Simulation summary

DFT-r2SCAN gives Al1 Li1 Se4 Zn2 (I-4) an effective mass of electrons of 0.19 m₀.
DFT-r2SCAN gives ordered Na0.25Li0.75Cl0.5I0.5 (C2) an effective mass of electrons of 0.41 m₀.
EV93 predicts that ordered GeS0.25Se0.25Te0.5 (R3m) has an effective mass of electrons of 0.23 m₀.
DFT-r2SCAN gives K1 Na1 S2 Zn1 (P3m1) an effective mass of electrons of 0.18 m₀.